DFT results

Calculations on layer of Cl adatoms on the Si-terminated (10-12) surface of TaSi2 (1.53 nm² of surface per periodic cell) with RPBE//rev-vdW-DF2 (remark: not checked against measurements; the surface itself rearranges) yield a mean energy of formation per adsorbate from Cl2(g) at 7.9 per nm² of -1.57 eV and a mean energy of formation per adsorbate from Cl2(g) at 11.1 per nm² of -1.29 eV.